With transition-state theory on r2SCAN+rVV10, we obtain for the reaction Al(iBu)3 → AlC8H18* + C4H9* (Al(iBu)3 = triisobutylaluminium) on a-SiO$_{2}$ (4.1 OH/nm²) (1.45 nm² cell, gas at 10 Pa) (remark: this method missed its lab check on sticking probabilities; one patch of a glass that a learned potential made; the product can fall back, so it assumes a further step that takes 1 s; the slab has a lower form; with estimated vibrations) a base-10 logarithm of the per-site net rate in s⁻¹ at 150 °C, assuming no competing reactions of -2.6, a base-10 logarithm of the per-site net rate in s⁻¹ at 250 °C, assuming no competing reactions of -1.5, a base-10 logarithm of the per-site net rate in s⁻¹ at 350 °C, assuming no competing reactions of -1.9 and a base-10 logarithm of the per-site net rate in s⁻¹ at 450 °C, assuming no competing reactions of -2.9. With transition-state theory on rev-vdW-DF2//r2SCAN+rVV10, we obtain for the reaction Ru(chd)(CO)3 → C9H7O3Ru* + H* (by C-H scission; Ru(chd)(CO)3 = tricarbonyl(1,3-cyclohexadiene)ruthenium) at a full inhibitor layer of pyridine (bound by pyridine → pyridine*; 2.5 per nm²) on bare (0001) face of ruthenium (1.57 nm² cell, gas at 10 Pa) (remark: not checked against measurements; no path to this product was searched; the inhibitors move aside, over an unknown barrier; with estimated vibrations) a base-10 logarithm of the per-site net rate in s⁻¹ at 150 °C, assuming no competing reactions of -15.9, a base-10 logarithm of the per-site net rate in s⁻¹ at 250 °C, assuming no competing reactions of -13.7 and a base-10 logarithm of the per-site net rate in s⁻¹ at 350 °C, assuming no competing reactions of -12.1.